First-principles data

compound & space group & system & method & remark & result & expt. \\
\hline
MgV₂O₆·2H₂O & #12 & - & HSE06 & - & calculated E_g (direct) 4.40 eV & - \\
Pb₄PtIr₃O₁₄ & #166 & - & r2SCAN & - & crystallographic density D_x 11.11 g/cm3; energy relative to competing phases -4 meV/atom; cohesive energy of the solid 4.61 eV/atom; D(E_F) 0.30 per eV per atom & - \\
La₂₁Ga₂₀ & #65 & - & r2SCAN+rVV10 & - & ΔE_f -0.63 eV/atom & - \\
ScMnB₄ & #55 & - & r2SCAN & - & maximum local moment m_max 1.78 μB; μ_0M 0.00 T; absolute value of the spin polarization at E_F 0.00 %; energy change from FM to the most stable non-FM ordering -12 meV per magnetic atom & - \\
Cs5Y6CuSe6S6 & P321 & - & r2SCAN+rVV10 & - & K_0 33 GPa & - \\
Na₂Hf₉N₁₂ & #12 & - & r2SCAN & - & crystallographic density D_x 10.10 g/cm3; energy relative to competing phases 61 meV/atom; cohesive energy of the solid 6.80 eV/atom; D(E_F) 0.16 per eV per atom & - \\
Rh₂Pt₃Bi₂Sb₄(0001) surface & #164 & - & r2SCAN+D3 & - & surface energy 0.50 J/m² & - \\
Mg₂₅SnSe₂₇ & #107 & - & r2SCAN+rVV10 & - & K_0 64 GPa & - \\
Sr₄NiPd₃B₄N₄ & #6 & - & r2SCAN & - & calculated band gap 0.00 eV & - \\
Al₁₆P₈I₁₃Br₁₁ & #1 & - & r2SCAN & - & K_0 12 GPa & - \\
BaSc₂Te₄(011) surface & #10 & - & r2SCAN & - & surface energy 0.39 J/m² & - \\
Na₄IrPt₆Ga₆ & #229 & - & r2SCAN & - & magnetic moment 0.00 μB/atom & - \\
La₁₆RuBi₁₁Te₄ & #139 & - & r2SCAN+rVV10 & the magnetic order is undecided & maximum local moment m_max 0.07 μB; μ_0M 0.01 T; absolute value of the spin polarization at E_F 27 % & - \\
Nd₂ThPt₂ & #148 & - & r2SCAN & 4f moments left out & magnetic moment 0.00 μB/atom & - \\
V2O5 & P4/n & - & r2SCAN+U+rVV10 & - & crystallographic density D_x 3.58 g/cm3; energy relative to competing phases -57 meV/atom & V2O5 (rhombic, Pmmn): density 3.357 g/cm³ (291 K) \\
AcI3 & P21/m & (001) surface & r2SCAN+rVV10 & - & E_vac − E_VBM 6.61 eV & - \\